DFT results

At the DFT (r2SCAN) level, Mn1 Ta5 [P4/mmm, #123] shows an elastic modulus c11 of 333 GPa, an elastic modulus c12 of 159 GPa, an elastic modulus c13 of 165 GPa, an elastic modulus c33 of 293 GPa, an elastic modulus c44 of 84.5 GPa and an elastic modulus c66 of 73.3 GPa.
According to r2SCAN+U, Bi2 Ni1 O6 Sc1 [Pc, #7] has an elastic modulus c44 of 74.6 GPa, an elastic modulus c55 of 74.0 GPa, an elastic modulus c66 of 56.8 GPa, an elastic modulus c15 of -3.3 GPa, an elastic modulus c25 of -3.4 GPa and an elastic modulus c35 of 4.5 GPa.
According to r2SCAN+rVV10, In5 Sb3 Sn1 Te1 [P1, #1] has an elastic modulus c44 of 18.0 GPa, an elastic modulus c55 of 26.7 GPa, an elastic modulus c66 of 26.5 GPa, an elastic modulus c14 of -0.1 GPa, an elastic modulus c15 of -0.1 GPa and an elastic modulus c16 of 0.1 GPa.
According to DFT (r2SCAN), Cu3 La3 Pd1 [Imm2, #44] has an elastic modulus c11 of 66.8 GPa, an elastic modulus c12 of 43.3 GPa, an elastic modulus c13 of 41.1 GPa, an elastic modulus c22 of 80.8 GPa, an elastic modulus c23 of 51.2 GPa and an elastic modulus c33 of 65.1 GPa.
According to DFT (r2SCAN), KLi4AlO4 [P21/c] has an elastic modulus c44 of 50.4 GPa, an elastic modulus c55 of 47.8 GPa, an elastic modulus c66 of 48.1 GPa, an elastic modulus c15 of -0.2 GPa, an elastic modulus c25 of 5.7 GPa and an elastic modulus c35 of -8.8 GPa.
According to DFT (r2SCAN), Cu3 Ga2 La1 [Cmmm, #65] has an elastic modulus c11 of 163 GPa, an elastic modulus c12 of 73.8 GPa, an elastic modulus c13 of 53.7 GPa, an elastic modulus c22 of 157 GPa, an elastic modulus c23 of 79.3 GPa and an elastic modulus c33 of 192 GPa.
According to DFT (r2SCAN), Au1 Mg1 Zn1 [P63/mmc, #194] has an elastic modulus c11 of 177 GPa, an elastic modulus c12 of 98.4 GPa, an elastic modulus c13 of 48.6 GPa, an elastic modulus c33 of 110 GPa and an elastic modulus c44 of 27.2 GPa.
At the DFT (r2SCAN) level, neodymium oxyselenide [P-3m1, #164] shows an elastic modulus c11 of 177 GPa, an elastic modulus c12 of 78.1 GPa, an elastic modulus c13 of 69.8 GPa, an elastic modulus c33 of 181 GPa, an elastic modulus c44 of 67.7 GPa and an elastic modulus c14 of -3.0 GPa.
According to DFT (r2SCAN), Ca3 N6 Ta1 Y2 [C2/m, #12] has an elastic modulus c11 of 297 GPa, an elastic modulus c12 of 88.1 GPa, an elastic modulus c13 of 76.7 GPa, an elastic modulus c22 of 294 GPa, an elastic modulus c23 of 74.8 GPa and an elastic modulus c33 of 275 GPa.
According to DFT (r2SCAN), Gd3 O7 Ta1 [C2221, #20] has an elastic modulus c11 of 170 GPa, an elastic modulus c12 of 79.1 GPa, an elastic modulus c13 of 105 GPa, an elastic modulus c22 of 279 GPa, an elastic modulus c23 of 113 GPa and an elastic modulus c33 of 311 GPa.
According to DFT (r2SCAN), Ag1 S2 Sc1 [C2/m, #12] has an elastic modulus c44 of 34.0 GPa, an elastic modulus c55 of 14.2 GPa, an elastic modulus c66 of 9.7 GPa, an elastic modulus c15 of 31.2 GPa, an elastic modulus c25 of 14.7 GPa and an elastic modulus c35 of -0.7 GPa.
At the r2SCAN+U level, Ni6O7 [P-1] shows an elastic modulus c11 of 307 GPa, an elastic modulus c12 of 126 GPa, an elastic modulus c13 of 111 GPa, an elastic modulus c22 of 327 GPa, an elastic modulus c23 of 105 GPa and an elastic modulus c33 of 280 GPa.
At the DFT (r2SCAN) level, BaYPd2As2 [P-3m1] shows an elastic modulus c11 of 159 GPa, an elastic modulus c12 of 90.6 GPa, an elastic modulus c13 of 42.1 GPa, an elastic modulus c33 of 115 GPa, an elastic modulus c44 of 32.8 GPa and an elastic modulus c14 of 6.5 GPa.
According to r2SCAN+rVV10, Ag1 F12 P2 [P-1, #2] has an elastic modulus c45 of -5.2 GPa, an elastic modulus c46 of -1.1 GPa and an elastic modulus c56 of -1.2 GPa.
At the r2SCAN+U level, Fe4 La1 O12 Sr3 [Im-3m, #229] shows an elastic modulus c11 of 288 GPa, an elastic modulus c12 of 116 GPa and an elastic modulus c44 of 109 GPa.
According to DFT (r2SCAN), Ca1 Ge2 Y2 [P4/mbm, #127] has an elastic modulus c11 of 122 GPa, an elastic modulus c12 of 51.0 GPa, an elastic modulus c13 of 33.8 GPa, an elastic modulus c33 of 126 GPa, an elastic modulus c44 of 57.2 GPa and an elastic modulus c66 of 56.5 GPa.